{"formula": "Langmuir–Hinshelwood step MoOCl4* + B* → MoOCl3* + BCl* on the (110) surface of Mo precovered with 23.2 B per nm²", "case": "lateral cell area: 1.12 nm²", "xc": "rev-vdW-DF2", "remark": "this method missed its lab check on clean surfaces' barriers; an adsorbed state may be short-lived; the barrier may be too high, as the path starts above the reactants' lowest state; DFT didn't follow the whole path", "Ea relative to separately adsorbed reactants [eV]": 1.03}
{"formula": "the reaction HCOOH* + Cl* → HCOO* + HCl* on Ir(111)", "xc": "r2SCAN+rVV10//rev-vdW-DF2", "remark": "the same calculation in rev-vdW-DF2 missed its lab check; the top lies below the separated reactants or products", "Ea relative to separately adsorbed reactants [eV]": 0.34}
{"formula": "reaction hfac* + HI* → Hhfac* + I* on Ru(0001)", "case": "Hhfac: hexafluoroacetylacetone (enol), hfac: hexafluoroacetylacetonate", "xc": "RPBE//rev-vdW-DF2", "remark": "a lower minimum lies just before the saddle; the top lies below the separated reactants or products", "Ea relative to separately adsorbed reactants [eV]": -0.05}
{"formula": "elementary step acac* + NH3* -> Hacac* + NH2* on the Rh(111) surface", "case": "Hacac: acetylacetone (enol), acac: acetylacetonate", "xc": "RPBE//rev-vdW-DF2", "Ea relative to separately adsorbed reactants [eV]": 0.97}